Calculated properties

| Compound | Space group | Case | Theory | Remark | Result |
|---|---|---|---|---|---|
| Si | Fd-3m | ordered alloy with Te on 1 of 16 Si sites, neutral Si15Te cell of symmetry R3m | GGA-PBEsol | a metastable form, as the cell has a lower one with no load | mean a-axis lattice parameter in terms of the host cell 5.481 Å; average cell angle ⟨α⟩ in the parent-cell basis 89.35 degrees; mean interaxial angle β of the host cell 89.35 degrees; mean host-cell angle γ 89.35 degrees |
| GaAs | #216 | ordered alloy with Te substituting for 1 of 8 As atoms, cell formula Ga₈As₇Te, SG F4̄3m, charge 0 | RPBE | - | mean a-axis lattice parameter in terms of the host cell 5.921 Å |
| W | #229 | ordered alloy with Re substituting for 1 of 16 W atoms, W₁₅Re (Pm-3m), neutral cell | RPBE | - | mean a-axis lattice parameter in terms of the host cell 3.191 Å |